| Formula | Symmetry | Case | Method | Remark | Result |
|---|---|---|---|---|---|
| tetragonal yttrium scandium indium nitride (YSc2InN) | P4/mmm | biaxially strained by +1.5% in the (100) plane | r2SCAN | - | near-Fermi-level density of states (DOS, window half-width ≈ 0.2 eV) 0.497 states/eV per atom; energy relative to the unstrained structure 5.556 meV per atom; mean in-plane normal stress in the tension-positive convention 3.115 GPa |
| monoclinic Pt2NiAg3 intermetallic | C2/m | - | rVV10 | - | near-Fermi-level density of states (DOS, window half-width ≈ 0.2 eV) 0.625 states/eV per atom |
| cubic FeMgIn3 intermetallic | Pm-3m | - | GW (G0W0 from PBEsol) | not the ground state; doubtful | near-Fermi-level density of states (DOS, window half-width ≈ 0.2 eV) 1.345 states/eV per atom |
| orthorhombic VPd5 intermetallic | Cmmm | under biaxial strain of -2.4% in the (100) plane, other dimensions fixed | PBEsol | - | near-Fermi-level density of states (DOS, window half-width ≈ 0.2 eV) 0.994 states/eV per atom; spin polarization ratio near the Fermi energy 11.30 %; largest local magnetic moment (spin contribution) 0.234 Bohr magnetons; energy relative to the unstrained structure 25.34 meV per atom; mean in-plane normal stress in the tension-positive convention -12.62 GPa |